First-principles data

* amorphous SiO2 with 4.1 OH per nm², N atom (in C2H8NSi; bonded to H, C and Si; accepting an H bond from O) of the adsorbed product of the step O-SiH2(NEt2)* → O-SiH2(NHEt)* + CH2=CH2 (earlier: SiH2(NEt2)2 binds at O-H and loses NEt2 as HNEt2), coverage 0.69 per nm²: r²SCAN ΔSCF on r²SCAN+rVV10 geometries (remark: not checked against measurements; one small patch, and a learned potential made the glass; the surface is metastable, as it has a lower form; the product may have lower forms) core-level N 1s binding-energy shift (relative to N bonded to 2 C and Si in gaseous SiH2(NEt2)2) 0.96 eV, initial-state part of the N 1s shift (relative to N bonded to 2 C and Si in gaseous SiH2(NEt2)2) 1.30 eV, final-state (screening) part of the N 1s shift (relative to N bonded to 2 C and Si in gaseous SiH2(NEt2)2) -0.34 eV
* 6-fold site of α-AlF$_{3}$(01$\bar{1}$2), reaction Al(C2H5)2* + F* + C2H6(g) → Al(C2H5)3* + HF(g) at a top Al atom (originally bonded to 6 F), 1.92 nm² cell: r²SCAN+rVV10 (remark: not checked against measurements; a state may be metastable) reaction energy of the ligand's uptake 3.34 eV
* SiO$_{2}$ on biaxially strained Si$_{0.75}$Ge$_{0.25}$(001) (in-plane lattice constant of Si), Si dangling bond (backed by two Si and one Ge, a centre of the Pb family) with P in place of the Si near the interface, 0.9 Å into the Si0.75Ge0.25 from interface 1: HSE06 (remark: one site in one model; not checked against measurements) passivation reaction energy (negative if exothermic) exchanging atoms with black P and Si (Fermi level at mid-gap of Si0.75Ge0.25) -1.59 eV
* Si(100)-2×1 with the dangling bond of every dimer atom saturated by one Cl, etch step (*Si)2(*SiCl)SiCl + HCl(g) → (*Si)2SiCl2 + *SiHCl (HCl breaking the Si-Si dimer bond; doped with As; As in place of a subsurface Si, two bonds from the site), 1.18 nm² cell: transition-state theory on rev-vdW-DF2//r²SCAN+rVV10 (remark: r2SCAN+rVV10 missed its lab check on barriers; a lower path may exist; a state is metallic, and so sensitive to the k-mesh; for very heavy doping, and the dopant's effect is uncertain by about 0.1 eV) log10 of the rate of crossing the barrier in s⁻¹ (from the gas at 1 Torr, per free site, 25 °C) -20.5, log10 of the rate of crossing the barrier in s⁻¹ (from the gas at 1 Torr, per free site, 250 °C) -10.5, log10 of the rate of crossing the barrier in s⁻¹ (from the gas at 1 Torr, per free site, 600 °C) -5.1, log10 of the rate constant of crossing the barrier in s⁻¹ (from the adsorbed state, 25 °C) -14.4
* baddeleyite-type hafnium(IV) oxide, V$_{\mathrm{Hf}}$–V$_{\mathrm{O}}$ center, on the O site with 3 Hf neighbours at a mean 2.08 Å, net spin 2 μB at charge +2 and 1 μB at charge +1: HISS (remark: such values missed their lab check) relaxation energy (charge +2, from the geometry of charge +1) 1.38 eV, Huang Rhys factor (charge +2, from the geometry of charge +1) 40, effective phonon energy (charge +2, along the +2/+1 configuration coordinate) 30 meV, relaxation energy (charge +1, from the geometry of charge +2) 1.60 eV, Huang Rhys factor (charge +1, from the geometry of charge +2) 42, effective phonon energy (charge +1, along the +2/+1 configuration coordinate) 34 meV
* amorphous indium gallium zinc oxide with an atomic ratio of In:Ga:Zn = 2:3:1, Ga atom (bonded to 4 O at 1.81 to 1.87 Å) (the 3rd highest in coupling of 3 such), defect-free, quenched sample 7: HSE06 on r²SCAN geometries (remark: such values missed their lab check; a learned potential made the glass; the sign means little, as η is near 1) quadrupole coupling C_Q of ⁷¹Ga -11.3 MHz
* pristine α-Al$_{2}$O$_{3}$(0001), Ti atom (bonded to 4 Br, and to 3 O of the surface) of intact adsorbed TiBr4, coverage 0.73 per nm²: PBEsol ΔSCF on r²SCAN+rVV10 geometries (remark: not checked against measurements; partly dissociated, with a bond stretched by over 18%; less sure, as electrons probably drifted into a level that the hole pulls down; less sure for a transition metal in a compound) core-level Ti 2p3/2 binding-energy shift (relative to Ti bonded to 4 Br in gaseous TiBr4) -1.12 eV
* adsorbate-free Ag(111) surface, ordered monolayer of the thiol C11H25NS (R-SH → RS* + ½ H2, R = 11-aminoundecyl), 4.63 molecules per nm², 1 per cell: r²SCAN+rVV10 on rev-vdW-DF2 geometries (remark: not checked against measurements) work function of the uncoated surface 4.53 eV
* N$_{2}$H$_{4}$* on p-cymene-precovered Ru(10$\bar{1}$5) (0.6 cymene/nm²), 1.69 nm² cell, cymene: p-cymene: RPBE//rev-vdW-DF2 (remark: the same calculation in rev-vdW-DF2 missed its lab check on clean surfaces; the search may have missed a lower arrangement of the layer; the clean surface's cell may differ in width) change in adsorption energy from the clean surface (positive if weaker) 0.24 eV
* amorphous indium gallium zinc oxide with an atomic ratio of In:Ga:Zn = 1:4:1, O atom (bonded to 2 Ga and 1 Zn; 3.05 Å from the defect) at an O vacancy holding one H (charge -1; as H on metal; the missing O was bonded to 1 In, 2 Ga and 1 Zn; nearest metals Zn at 2.1 Å, In at 2.2 Å, Ga at 2.2 Å, Ga at 2.8 Å and Zn at 3.1 Å): r2SCAN (remark: such values missed their lab check; a learned potential made the glass; it may ionize in a larger cell; metals trap two of the electrons, and in HSE06 such forms are almost never as stable as charge +1) quadrupole coupling C_Q of ¹⁷O 5.52 MHz, field-gradient asymmetry η 0.60
* (Zn, Nb) co-doped SrZrO$_{3}$ perovskite (1 Zn and 2 Nb on Zr sites per 8 f.u.), lowest arrangement found, stress-free, space group P-1: DD-PBE0 on r²SCAN+rVV10 geometries (remark: not checked against measurements) calculated band gap 4.2 eV
* the aqueous cleavage of the Si-Si bond of Si(SiH3)2(OH)-SiH3 (a cluster model of silicon) by OH⁻, 2 further explicit waters, etchant at 1 mol/L, associative path: ωB97M-V/C-PCM//B3LYP-D4 (remark: this method missed its lab check) Gibbs energy of the product complex relative to the separated reactants (25 °C) -111.3 kJ/mol
* free-standing (0001) film of 6 cation layers cut from hexagonal (P-3m1) La$_{2}$O$_{3}$, indexed on a 3.9 × 3.9 × 6.1 Å cell, 2×2 cell, bare, doped with 1 Al for La per 53 Å² cell, dopants in the middle layers: LDA on r²SCAN+rVV10 geometries (remark: not checked against measurements) solution energy (taking up corundum and giving off hexagonal La2O3) 1.631 eV per Al, magnitude of the change on doping in the vacuum-level step 0.50 eV
* B4 ZnO, substitutional potassium impurity at the zinc site, charge -1, no free-carrier scattering, averaged over directions: HSE06 (partly with r²SCAN force constants) + T-matrix and Boltzmann transport (remark: the same calculation in r2SCAN missed its lab check on dopants that give free carriers; the defect's scattering is probably a little low) lattice thermal conductivity at 300 K (1e17 defects/cm³) 54.1 W/(m K), lattice thermal conductivity at 300 K (1e18 defects/cm³) 53.6 W/(m K), lattice thermal conductivity at 300 K (1e19 defects/cm³) 49.6 W/(m K), lattice thermal conductivity at 300 K (1e20 defects/cm³) 34.7 W/(m K), lattice thermal conductivity at 300 K (1e21 defects/cm³) 14.8 W/(m K)
* bare InP(110), band of the rock of CH3 bonded to N (the lower in wavenumber of 2 such; 3 modes per cell) at the reacting site after the step SiMe3(NMe2) → SiMe3* + NMe2*, 1.5 nm² cell: r²SCAN+rVV10 (remark: the product may have lower forms) harmonic wavenumber (intensity-weighted mean) 1116 cm-1, harmonic wavenumber with D in place of H 885 cm-1
* Si(001)/SiO$_{2}$/Hf$_{0.5}$Zr$_{0.5}$O$_{2}$ stack, O atom (bonded to 1 Si at 1.65 Å, 1 Hf at 2.12 Å and 1 Zr at 2.43 Å; 4.7 Å from the defect's centre; 0.8 Å into the amorphous SiO2 from the SiO2/Hf0.5Zr0.5O2 interface nearest the channel's lower face) at interstitial H (charge +1; 1.2 Å into the amorphous SiO2 from the SiO2/Hf0.5Zr0.5O2 interface nearest the channel's lower face) in a stack: r²SCAN ΔSCF on HSE06 geometries (remark: atoms' shifts narrowly missed their lab check; one small model of the interface; a final state kept from drawing electrons into an empty level) core-level O 1s binding-energy shift (relative to the mean line inside the amorphous SiO2 on the channel's upper face without the defect) -0.41 eV